According to binary-encounter-Bethe (BEB) theory on Hartree-Fock orbitals with an ωB97M-V threshold, gaseous SiH(NMe2) (name: (dimethylamido)hydridosilicon) (remark: this method missed its lab check) has a total electron ionization (EI) cross-section maximum of 11.6 Å².
At the r2SCAN ΔSCF on HSE06 geometries level, an O atom (bonded to 3 Si at 1.76 to 1.81 Å; 2.4 Å from the defect's centre; 0.3 Å into the Si from the interface) at interstitial H (charge +1; 0.1 Å into the amorphous SiO2 from the interface) in a stack of Si(110) with an overlayer of SiO2 (remark: atoms' shifts narrowly missed their lab check; one small model of the interface; atoms move off their sites; includes this model's interface dipole) shows an O 1s core-level shift with respect to the mean binding energy in the interior of a-SiO2 without the defect of 1.22 eV.
According to LAK on r2SCAN geometries, a Zn atom (bonded to 5 O; 3.49 Å from the defect) at interstitial H (charge -1; as H on metal; nearest metals Zn at 1.9 Å, In at 1.9 Å, Zn at 1.9 Å, Zn at 3.2 Å and Zn at 3.2 Å) in amorphous In-Zn oxide (In:Zn = 1:2) (remark: such values missed their lab check; a learned potential made the glass; usually not the lowest form at this charge; includes a lasting rearrangement of the glass) has a ⁶⁷Zn quadrupolar coupling constant C_Q of 24.9 MHz.
At the ωB97M-V//ωB97X-D3(BJ) level, the gas-phase ion-pair formation e⁻ + MgCp(vinyl) → MgCp⁺ + C2H3⁻ + e⁻ (remark: not checked against measurements) shows a thermochemical reaction threshold ΔE(0 K) of 8.93 eV.
At the harmonic transition-state theory on RPBE//rev-vdW-DF2 level, the reaction CH2N* → HCN* + H* on Al-terminated Ni2Al3(10-11) shows a 200 °C forward rate constant, log10(k/s⁻¹) of 0.6, a 300 °C forward rate constant, log10(k/s⁻¹) of 2.8, a 400 °C forward rate constant, log10(k/s⁻¹) of 4.4 and a log10 kb (s⁻¹ per site, unit coverages) at 300 °C of 3.7.
According to HSE06 ΔSCF on r2SCAN+rVV10 geometries, a C atom (bonded to 2 H, N and C) of intact adsorbed HNEtMe on hydroxylated monoclinic HfO2 (-111) facet with 2.3 terminal OH and 2.3 μ-OH groups per nm² (coverage 0.76 per nm²) (remark: not checked against measurements) has a core-level C 1s binding-energy shift (relative to C bonded to 2 H, N and C in gaseous HNEtMe) of -0.41 eV.
According to r2SCAN+rVV10//rev-vdW-DF2, CO at Al-terminated ZrAl3(110) (D0₂₃ phase) (remark: the same calculation in rev-vdW-DF2 missed its lab check on binding energies) has a ΔG_ads (harmonic approximation, 200 °C, 10 Pa) of 0.08 eV, a ΔG_ads (harmonic approximation, 300 °C, 10 Pa) of 0.31 eV and a ΔG_ads (harmonic approximation, 400 °C, 10 Pa) of 0.53 eV.
At the harmonic transition-state theory on rev-vdW-DF2 level, the elementary step MoBr4* → MoBr3* + Br* on the Si-terminated (110) surface of Mo3Si at a preadsorbed Si coverage of 8.9 nm⁻² (1.35 nm² cell) (remark: this method missed its lab check on clean surfaces' barriers; the saddle has no imaginary mode on a rigid slab; may be too fast, as any rise to the separated fragments isn't counted) shows a log10 of the reactive sticking probability at 300 °C of 0.0.
At the PBEsol level, an ordered alloy with Ge on 1 of 8 In sites in InP [F-43m] (neutral In7GeP8 cell of symmetry F-43m, in shear on (111) along [11-2], other stresses relaxed) shows a shear force per unit deformed area at 1.4% shear strain of 0.28 GPa, a shear force per unit deformed area at 3.5% shear strain of 0.67 GPa, a shear force per unit deformed area at 7% shear strain of 1.23 GPa, a shear force per unit deformed area at 10.5% shear strain of 1.64 GPa, a shear force per unit deformed area at 14% shear strain of 1.98 GPa and a shear force per unit deformed area at 17.5% shear strain of 2.30 GPa.
At the PBEsol ΔSCF on r2SCAN+rVV10 geometries level, an F atom (bonded to 2 Cu of the surface; one of 2 alike) of reacted F2 (split into 2 × F (on Cu)) on clean Cu(100) (coverage 0.99 per nm²) (remark: not checked against measurements; other products may be lower) shows a F 1s XPS BE shift (ref. F bonded to F in F2 gas, adsorbate-free surface WF added) of -9.26 eV.
At the HSE06 on r2SCAN geometries level, an O atom (bonded to 4 In; 2.91 Å from the defect) at interstitial H (charge +1; as a hydroxyl; nearest metals Zn at 2.4 Å, Zn at 2.4 Å, In at 2.5 Å, In at 2.6 Å and In at 2.7 Å) in amorphous In-Ga-Zn oxide (In:Ga:Zn = 2:1:3) (remark: such values missed their lab check; a learned potential made the glass) shows an electric quadrupole coupling constant C_Q of the O-17 nucleus of -0.85 MHz.
According to HSE06 ΔSCF on r2SCAN geometries, an O atom (neighbours Ga at 2.09 Å (which has 5 O), In at 2.15 Å (5 O), In at 2.18 Å (6 O), In at 2.23 Å (6 O); 2.95 Å from the defect) at interstitial H (charge -1; as H on metal; nearest metals In at 1.9 Å, In at 2.0 Å, Ga at 3.2 Å, Ga at 3.2 Å and In at 3.5 Å) in amorphous indium-gallium oxide (1:2 In:Ga) (remark: not checked against measurements; a learned potential made the glass; usually not the lowest form at this charge; includes a lasting rearrangement of the glass; without the cell's charged background, about 0.2 eV higher per unit of positive charge) has an EB(O 1s) − ⟨EB(O 1s, defect-free film)⟩ of 0.04 eV.
According to r2SCAN+rVV10, the band of the bend of CH bonded to two C and Pt (mixed with the bend of CH bonded to two C and Ir; the 3rd highest in wavenumber of 4 such; 2 modes per cell) at the reacting site after the step Pt(MeCp)Me3 → Pt(MeCp)Me2* + Me* on clean Ir(111) (1.0 nm² cell) (remark: such values missed their lab check in r2SCAN+rVV10; other bonds also changed, which the equation doesn't show; the product may have lower forms) has a harmonic vibrational frequency (intensity-weighted average) of 914 cm⁻¹.
At the r²SCAN level, magnesium and vanadium co-doped AlN, rocksalt phase, at 25% and 12.5% of the cation sites, respectively (stress-free, one quasi-random Al30Mg12V6N48 cell) (remark: not checked against measurements) shows a lattice parameter a of 4.127 Å.
According to LDA, Hf-doped wurtzite Zn0.67Mg0.33O with Hf on 4.17% of cation sites and charge-compensating vacancies on 4.17% of cation sites (stress-free, one quasi-random Zn28Mg16Hf2O48 cell, uniform polarization reversal through the layered hexagonal structure) (remark: not checked against measurements) has a polarization switching barrier of 21.0 meV per formula unit, an energy of the polarization-reversed state with respect to the starting state, for a fixed dopant arrangement of -0.2 meV per formula unit and a c-axis spontaneous polarization, half the polarization change on switching of 67.6 μC/cm2.
According to PBE0-D3(BJ)//ωB97X-D3(BJ), the gas-phase conversion of In(CH3)3 to In(CH3S)(CH3)2 via protonolysis by CH3SH with release of CH4 (remark: the same calculation in ωB97M-V missed its lab check on activation energies) has a Δ‡H at 298 K (singlet PES, referenced to separated reactants) of 22.5 kJ/mol.
At the r²SCAN level, the (Ga_i + Cd_Ga) complex in alpha-GaN (in its lowest form at each charge) (remark: not checked against measurements) shows a lowest principal value of the force dipole tensor at defect charge q = +2, Fermi level at the top of the valence band (positive when it dilates the crystal) of 25.4 eV, an elastic dipole tensor, middle principal component, q = +2, EF at VBM, positive if the defect expands the lattice of 26.7 eV and a largest principal value of the elastic dipole tensor in charge state +2 with the Fermi level at the VBM (positive for lattice expansion) of 28.4 eV.
At the RPBE//rev-vdW-DF2 level, the reaction Pt(CH3)2(CO)2* → Pt(CH3)2(CO)* + CO* on Si-terminated PtSi(011) (axes b < a < c) precovered with 3.8 N(CH3)2 per nm² (1.58 nm² cell) (remark: the reactant is unbound in this method, so this means little) shows a transition-state energy relative to the adsorbed reactant of 0.51 eV.
At the r2SCAN+rVV10 level, the reaction Si-O + NH3 → Si-NH2 + H-O of one molecule with one Si-O bond in a-SiO2 after densification (lowest found in a search over such bonds) (remark: this method missed its lab check on reaction energies; the glass is a bond-switching model) shows a product-state energy with the free molecule plus empty glass as the zero of energy (negative = more stable) of -0.32 eV.
At the RPBE level, Ni at the coincidence interface of Mo(110) with N-terminated wurtzite AlN(000-1) (one solute atom per 0.84 nm², matched at 6:5 surface cells, rotated by 19.5°, AlN strained by 1.4% and -0.6%) (remark: the same calculation in r2SCAN missed its lab check; an idealized interface, with no sites tried inside the AlN) shows a Rice-Wang change in work of separation per solute atom, solute on the Mo fracture surface (negative if embrittling) of 0.16 eV.
At the HSE06 ΔSCF on r2SCAN geometries level, the (N_B + Be_B) complex in h-BN (at the measured lattice, charge +1, atom: Be with 3 N at 1.52 to 1.62 Å, part of the defect) (remark: such values missed their lab check, which had only other elements) shows a Be 1s binding energy minus that of beryllium substituting for boron in charge state -1 of 2.86 eV.
According to HSE06, an O vacancy near the interface of monoclinic ZrO2(001) on amorphous SiO2 (1.9 Å into the amorphous SiO2 from interface 2, at a site bonded to 2 Si) (remark: one site in one model; not converged with the cell's size; this method missed its lab check) has a defect level (+2/0) measured from the valence band edge of monoclinic ZrO2 of 2.78 eV, a (+2/0) defect level below EC of monoclinic ZrO2 of 2.43 eV, a +2/0 trap level above the valence band edge of amorphous SiO2 of 3.40 eV and a (+2/0) charge transition level below the CBM of amorphous SiO2 of 4.08 eV.
According to r2SCAN+rVV10, the band of the rock of NH2 bonded to Si (4 modes per cell) at the reacting site before the step Ru(chd)(CO)3 → Ru(chd)(CO)2* + CO (chd = 1,3-cyclohexadiene) on β-Si3N4(0001) with 6.0 NH2 and 6.0 NH per nm² (1.5 nm² cell) (remark: not checked against measurements; less sure, as it couples to atoms that were held) has an absolute IR intensity A per cell (E-field perpendicular to the surface) of 7.4 km/mol.
At the harmonic transition-state theory on rev-vdW-DF2 level, the reaction Ni(dmap)2* → Ni(CH3N(CH3)CH2C(CH3)O)(dmap)* + H* on Ni/Si-terminated NiSi(111) precovered with 2.6 H per nm² (1.54 nm² cell, dmap: 1-dimethylamino-2-propoxide) (remark: this method missed its lab check on clean surfaces' barriers; the layer rearranges into a higher form than its reference, and a lower one may exist; may be too fast, as any rise to the separated fragments isn't counted) shows a 200 °C forward rate constant, log10(k/s⁻¹) of -4.2, a 300 °C forward rate constant, log10(k/s⁻¹) of -1.2, a 400 °C forward rate constant, log10(k/s⁻¹) of 0.9 and a log10 of the reactive uptake coefficient at 300 °C, excluding site blocking by the layer of 0.0.
According to RPBE on r2SCAN geometries, K diffusion via vacancies in Al3Nb [I4/mmm] (on Al's site, paired with a vacancy of Al) (remark: the same calculation in r2SCAN missed its lab check; an upper bound) has a diffusion activation energy at constant vacancy concentration of 1.48 eV.
According to HSE06, C on O's site next to La on Zr's site in HfZrO4 [Pc] (an ordered alloy, in its lowest form at each charge) (remark: the supercell may bias an open shell's anisotropy; not checked against measurements) has a hydrostatic strain-induced shift in formation energy for charge state q = 0 at ΔV/V = -1.5% of 320 meV, a hydrostatic strain-induced shift in formation energy for charge state q = 0 at ΔV/V = +1.5% of -312 meV, a strain-induced shift in formation energy under -2% in-plane biaxial strain on (001), charge state q = 0 of 474 meV and a change in defect formation energy at -1% strain under uniaxial stress along [100], charge state 0 of 97 meV.
At the level of a mean-field microkinetic model on r2SCAN+rVV10//rev-vdW-DF2 (worse than guessing on published processes), the Mo(C6H6)2 → SiCl4 → H2 thermal ALD cycle for MoSi2 on Si-terminated hex-MoSi2(10-11) (doses: 10 Pa for 2 s then 100 Pa for 10 s then 100 Pa for 10 s, with 5 s purges) (remark: this model missed its lab check; the model has no sink for the precursor's carbon, so any that stays limits growth; no growth of MoSi2; that may be false, as this functional puts deposition too far uphill; the lack of growth may be false, as a ligand can't leave in the model) shows a net Mo gain per ALD cycle at a substrate temperature of 100 °C of 0.00 atoms/nm², a net Si gain per ALD cycle at a substrate temperature of 100 °C of 0.00 atoms/nm², a net Mo gain per ALD cycle at a substrate temperature of 200 °C of 0.00 atoms/nm², a net Si gain per ALD cycle at a substrate temperature of 200 °C of 0.00 atoms/nm², a net Mo gain per ALD cycle at a substrate temperature of 300 °C of 0.00 atoms/nm² and a net Si gain per ALD cycle at a substrate temperature of 300 °C of 0.00 atoms/nm².
At the HISS level, H-decorated O vacancy near the interface of amorphous HfO2 on amorphous SiO2 (interface model 2) (0.3 Å into the amorphous HfO2 from interface 1) (remark: one site in one model; a metastable level in HSE06; the glass itself may hold the carrier; the same calculation in HSE06 missed its lab check) shows a +1/0 trap level above the valence band edge of amorphous HfO2 of 5.59 eV.
At the r2SCAN+rVV10 level, the reaction Si-CH3 + H2S → Si-SH + CH4 of one molecule with one Si-CH3 bond in a-SiC:H with 42 at.% H (modeled as Si40C44H60) (at one 1.89 Å bond picked as typical, with the attacked Si bonded to 4 C, and the leaving C to 3 H and 1 Si at angles of 111°, 111° and 112° to the bond) (remark: not checked against measurements; the glass is a bond-switching model) shows a pre-reactive complex energy relative to the separated reactants (free molecule and empty glass) of 0.83 eV.
According to transition-state theory with Eckart tunneling on PW6B95-D3(BJ)//ωB97X-D3(BJ), the gas-phase protolysis Mo((CH3)3CN)2(N(CH3)2)2 + CH3OH → Mo((CH3)3CN)2(N(CH3)2)(CH3O) + HN(CH3)2 (remark: the same calculation in ωB97M-V missed its lab check on rates) has a common logarithm of the high-pressure limiting rate coefficient in cm³ molecule⁻¹ s⁻¹ at 100 °C of -17.5, a common logarithm of the high-pressure limiting rate coefficient in cm³ molecule⁻¹ s⁻¹ at 200 °C of -17.1, a common logarithm of the high-pressure limiting rate coefficient in cm³ molecule⁻¹ s⁻¹ at 300 °C of -16.9 and a common logarithm of the high-pressure limiting rate coefficient in cm³ molecule⁻¹ s⁻¹ at 400 °C of -16.6.
At the LC-ωPBE-D3(BJ)/SMD//B3LYP-D4 level, the splitting of the germanium–hydrogen bond of GeH(SiH3)(OH)–H (a cluster mimicking SiGe) by the OH⁻ anion in water (3 further explicit waters, etchant at 1 mol/L, associative path) (remark: this method missed its lab check; the change with temperature is unreliable; rough, as its top isn't a saddle; ωB97M-V's barriers for Ge and SiGe are far above those from measured etch rates) shows a per-bond log10 TST rate (rate in s⁻¹) for 1 M etchant at T = 80 °C of -4.0.
At the transition-state theory on RPBE with PBEsol's prefactor level, an isolated Pd adatom at the B-type step (triangular microfacet) on Pt(111) (remark: the same calculation in r2SCAN+rVV10 missed its lab check on barriers; the program warned about an electronic state; the prefactor is assumed, and may be tenfold off) shows an interlayer mass-transport rate per path, exchange mechanism, downward, at 25 °C of 0.0086 s⁻¹, an interlayer mass-transport rate per path, exchange mechanism, downward, at 100 °C of 6.7 s⁻¹, an interlayer mass-transport rate per path, exchange mechanism, downward, at 250 °C of 13000 s⁻¹ and an interlayer mass-transport rate per path, exchange mechanism, downward, at 400 °C of 880000 s⁻¹.